DFT results

With MACE-MPA-0 (machine-learned potential), we obtain for the tetragonal zirconium oxide(100) surface (21.7 Å film) a surface energy per unit area of 0.8 J/m². In experiments on ZrO2 (tetragonal, P42/nmc), the mean surface energy is 0.9 J/m² (nanostructure, surface enthalpy, nanocrystalline samples, area from XRD crystallite size, oxide melt solution calorimetry).

Calculations on the (100) surface of YNi2P2 (space group I4/mmm) (7.7 Å film) with PET-OMat-S (machine-learned potential) yield a surface energy per unit area of 1.4 J/m².